Computed values

Q: What does r2SCAN+rVV10 give for Gd-doped rocksalt Ga$_{0.75}$Sc$_{0.25}$N with 8.33% of the cation sites substituted (σ = 0, single SQS configuration, Ga$_{32}$Sc$_{12}$Gd$_{4}$N$_{48}$)?
A: The effective coordination number of N is 5.4 and the average bond distance of N to its bonded neighbors is 2.150 Å.

Q: What does transition-state theory on rev-vdW-DF2//r2SCAN+rVV10 give for the reaction PH3 → PH2* + H* (with the H going to the surface's O) on amorphous Al$_{2}$O$_{3}$ film surface with an areal OH density of 7.2/nm² (in-plane cell area 1.11 nm², pressure of the gas 10 Pa) (remark: this method missed its lab check on sticking probabilities; includes a surface proton's move; one patch of a glass that a learned potential made; other bonds change too; the product can fall back, so it assumes a further step that takes 1 s; the slab has a lower form)?
A: The log10 of the net rate per site in s⁻¹ at 150 °C, ignoring competing reactions is -14.4, the log10 of the net rate per site in s⁻¹ at 250 °C, ignoring competing reactions is -13.7, the log10 of the net rate per site in s⁻¹ at 350 °C, ignoring competing reactions is -13.2 and the log10 of the net rate per site in s⁻¹ at 450 °C, ignoring competing reactions is -12.9.

Task: estimate the ωB97M-V/C-PCM//B3LYP-D4 with no outer waters and a literature proton hydration energy result for the aqueous equilibrium [SbCl2(OH)(H2O)] + Cl⁻ + H⁺ ⇌ [SbCl3(H2O)] + H2O (remark: not checked against measurements, and ωB97M-V/SMD's mean absolute error on binding constants is 8.1 log units).
Answer: log_10 K (25 °C) -0.2

Task: estimate the PBEsol result for monoclinic (P21/c) ZrO2 with In on 12.5% of the cation sites and Nb on 12.5% of the cation sites (stress-free, one quasi-random Zr24In4Nb4O64 cell) (remark: not checked against measurements).
Answer: one third of the trace of the optical dielectric tensor 5.47

Q: What does PBEsol give for P1 V2 in No. 62 (r2SCAN-optimized geometry with lattice parameters b < a < c)?
A: The Fermi velocity averaged over the Fermi surface is 3.08 ×10⁵ m/s.

Task: estimate the HISS result for interstitial F in amorphous In-Ga-Zn oxide (In:Ga:Zn = 2:2:1) (at a site where it rests at charge -1 as a fluoride ion, with F bonded to In at 2.13 Å, In at 2.14 Å, Fermi level at the conduction band minimum, against ½F2) (remark: a learned potential made the glass; not checked against measurements; one site in one model).
Answer: formation energy of the defect in the -1 charge state -3.81 eV

Task: estimate the r2SCAN+rVV10 result for the reaction Hf(NMe2)4 → Hf(NMe2)3* + NMe2* (Hf(NMe2)4 = tetrakis(dimethylamido)hafnium) at a full inhibitor layer of diethyl sulfide (bound by Et2S → C2H5S* + C2H5*; 2.5 per nm²), less one molecule per cell, on bare Ru(0001) (1.57 nm² cell) (remark: the inhibitors move aside, over an unknown barrier).
Answer: Bader atomic charge of the Hf atom taking part in the reaction, at the transition state 2.24 e and Bader atomic charge of the N atom taking part in the reaction, at the transition state -1.08 e

Q: What does RPBE give for interstitial N at the (011) twin boundary in MnP-type NiSi (one solute atom per 0.66 nm²) (remark: not checked against measurements)?
A: The solute-induced change in the work of separation per solute atom in the Rice-Wang model, lowest-energy site on either fracture surface (negative = embrittling) is -1.70 eV.